| Crystal | Space group | System | Method | Result |
|---|---|---|---|---|
| Fe1 Pd12 Pt3 | P4/mmm | at a pressure of 2.5 GPa | EAM (force field) | cell volume per atom 14.3 Å^3/atom |
| L12 TiPd3 | Pm-3m | -3.6% uniaxial strain along [111] | HSE06 | density of states N(E) averaged over approximately EF ± 0.2 eV 0.259 states/eV per atom; average Fermi velocity 3.870 10⁵ m/s; elastic strain energy 19.10 meV/atom; uniaxial stress (tension positive) -11.51 GPa |
| Au4 Ni3 | I4/mmm | uniaxially strained by +2.4% along [100] | PBEsol | unit-cell edge length c 23.88 angstrom; volumetric mass density 16.13 g/cc; average nearest-neighbor distance ⟨dNN⟩ 2.552 angstrom; smallest first-neighbour distance of gold 2.618 angstrom; mean strain normal to the load axis -1.110 % |
| Ti2NbTe4 | C2/m | - | PBEsol+DMFT | largest paramagnetic-state d-shell local moment at long times 1.055 μ_B; maximum equal-time d-shell moment 2.000 μ_B |